| Formula | System | Method | Remark | Result |
|---|---|---|---|---|
| non-crystalline Si3N4 with 4.3 surface NH2 and 4.3 surface NH per square nanometer | MoCl5 adsorbed on a full inhibitor layer of butylamine (bound by BuNH2 → C4H11N*; 1.7 per nm²), less one molecule per cell,, lateral cell area 1.16 nm², under 10 Pa of gas | transition-state theory on HSE06-D3(BJ)//r2SCAN+rVV10 | not checked against measurements; a better pose may have been missed; one patch of a glass that a learned potential made; the slab has a lower form; with estimated vibrations | log10 of the fractional coverage of physisorbed or chemisorbed intact molecules in equilibrium with the gas at 400 °C, not counting reactions -1.2 |
| amorphous carbon-doped silicon oxide (SiCOH) with a methyl/Si molar ratio of two thirds (represented by Si27C18O45H54) | one NH3 molecule, at the saddle point for passage through one cell's bottleneck, whose centre lies 1.89 Å from the closest atom of the undistorted glass network, closest approach 1.87 Å between H and H | r2SCAN+rVV10 | the glass is a bond-switching model; a lower path may be missing | harmonic wavenumber ν̃ of the highest-frequency guest mode in a rigid glass matrix 3630 1/cm; 2nd highest harmonic eigenfrequency of the guest with the glass immobilised 3570 1/cm; harmonic wavenumber ν̃ of the 3rd highest guest mode in a rigid glass matrix 3470 1/cm; 4th highest harmonic vibrational wavenumber of the guest in the rigid glass 1660 1/cm; 5th highest harmonic vibrational wavenumber of the guest in the rigid glass 1640 1/cm; 6th highest harmonic vibrational wavenumber of the guest in the rigid glass 1070 1/cm |
| the gas-phase ion-pair formation e⁻ + MoCl4(NEt2) → MoCl4⁻ + NEt2⁺ (rearranged) + e⁻ | - | B2GP-PLYP-D3(BJ)//ωB97X-D3(BJ) | not checked against measurements | thermochemical onset at 0 K 4.59 eV |
| InGaZnO4 (amorphous, low density, 4.75 g/cm³) | O atom (neighbours Zn at 1.95 Å (which has 3 O), Zn at 2.09 Å (3 O), In at 2.15 Å (5 O), In at 2.18 Å (5 O); 2.77 Å from the defect) at an O vacancy holding one H (charge -1; as H on metal; the missing O was bonded to 1 In and 3 Zn; nearest metals Zn at 1.7 Å, In at 2.0 Å, Zn at 2.3 Å, Zn at 3.1 Å and Zn at 3.2 Å) | HSE06 on r2SCAN geometries | such values missed their lab check; a learned potential made the glass; it may ionize in a larger cell; metals trap two of the electrons, and in HSE06 such forms are almost never as stable as charge +1; the sign means little, as η is near 1 | ¹⁷O quadrupolar coupling constant C_Q 2.17 MHz; quadrupole asymmetry parameter η 0.97 |
| La-doped zinc-blende Al0.75Sc0.25N (8.33% of cations replaced) | unstressed, disorder represented by a single Al32Sc12La4N48 quasirandom cell | HSE06 on r2SCAN+rVV10 geometries | this method missed its lab check | calculated Eg (counting any defect levels) 3.6 eV |
| Cr-doped layered hexagonal AlN (4.17% of cation sites, layers held flat) | unstressed, disorder represented by a single Al46Cr2N48 quasirandom cell | HSE06 on r2SCAN+rVV10 geometries | not checked against measurements | relative energy with respect to the wurtzite phase 179.0 meV per formula unit |
| amorphous InGaZnO_x (In/Ga/Zn molar ratio 1/3/2) | Ga atom (bonded to 4 O; 3.39 Å from the defect) at interstitial H (charge -1; as H on metal; nearest metals Zn at 1.7 Å, Zn at 1.7 Å, Zn at 2.4 Å, Zn at 3.1 Å and In at 3.1 Å) | r2SCAN meta-GGA | such values missed their lab check; a learned potential made the glass; usually not the lowest form at this charge; the sign means little, as η is near 1 | ⁷¹Ga NMR quadrupolar coupling parameter C_Q 10.9 MHz; quadrupole asymmetry parameter η 0.95 |
| amorphous InGaZnO_x (In/Ga/Zn molar ratio 4/1/1) | In atom (neighbours O at 2.13, 2.15, 2.17 and 2.24 Å; H at 1.77 Å; nearest metal In at 3.08 Å; 1.77 Å from the defect) at interstitial H (charge -1; as H on metal; nearest metals In at 1.8 Å, In at 2.5 Å, In at 2.9 Å, Zn at 3.3 Å and Zn at 3.5 Å) | r2SCAN meta-GGA | not checked against measurements; a learned potential made the glass; usually not the lowest form at this charge; includes a lasting rearrangement of the glass; without the cell's charged background, about 0.2 eV higher per unit of positive charge; with the core hole its sign may differ | initial-state In 1s core-level binding energy shift relative to the In average in the defect-free film -0.02 eV; initial-state contribution to the In 1s binding energy shift, referenced to the same atom with no defect present -0.17 eV |
| pre-reaction complex of the gas-phase reaction Si(OCH3)3(CH2CH2CH3) + HOSiH2OSiH2OH → Si(OCH3)2(CH2CH2CH3)(OSiH2OSiH2OH) + CH3OH | singlet; path: proton relay through the neighboring OH; second reactant: a molecular model of a pair of neighbouring silanols; surface modeled: silica | PBE0-D3(BJ)//ωB97X-D3(BJ) | not checked against measurements | enthalpy relative to the separated reactants at 298 K -61.3 kJ/mol |
| gaseous GeH(SiH3) | name: hydrido(silyl)germanium | binary-encounter-Bethe (BEB) theory on Hartree-Fock orbitals with an ωB97M-V threshold | not checked against measurements | electron-impact total ionization cross section (TICS) at 10 eV 0.386 Å²; electron-impact total ionization cross section (TICS) at 12 eV 1.16 Å²; electron-impact total ionization cross section (TICS) at 15 eV 2.71 Å²; electron-impact total ionization cross section (TICS) at 20 eV 5.01 Å²; electron-impact total ionization cross section (TICS) at 30 eV 7.82 Å²; electron-impact total ionization cross section (TICS) at 50 eV 9.20 Å² |
| the reaction Mo((CH3)3CNH2)(NH)* → Mo(NH)* + (CH3)3CNH2* on Mo/N-terminated β-Mo2N(001) | - | optB88-vdW//rev-vdW-DF2 | the same calculation in rev-vdW-DF2 missed its lab check; no saddle, and the path may rise further | Ea along the proposed path (from the adsorbed reactant) 0.41 eV |
| reaction Ir(C2H4)2(Cp)* → Ir(cyclo[CCHCHCHCH])(C2H4)2* + H* on Si-terminated IrSi(011) (axes b < a < c) | - | rev-vdW-DF2 | - | carbon-hydrogen distance in the activated complex (bond being broken) 1.50 Å; ν_imag of the transition state (magnitude, slab frozen) 783 1/cm; net Bader charge of the adsorbate at the transition state -0.13 e; ZPE correction to Ea,fwd -0.19 eV |